{"compound": "wurtzite AlN co-doped with Zn (4.17% of cation sites) and Zr (4.17% of cation sites)", "system": "relaxed lattice parameters and positions (zero stress), one Al44Zn2Zr2N48 SQS, no configurational averaging", "method": "r2SCAN", "remark": "the same calculation in r2SCAN+rVV10 missed its lab check", "kt^2 [%]": 7.5}
{"compound": "wurtzite AlN co-doped with Be (8.33% of cation sites) and Zr (8.33% of cation sites)", "system": "relaxed lattice parameters and positions (zero stress), one Al40Be4Zr4N48 SQS, no configurational averaging", "method": "r2SCAN", "remark": "the same calculation in r2SCAN+rVV10 missed its lab check", "kt^2 [%]": 8.0}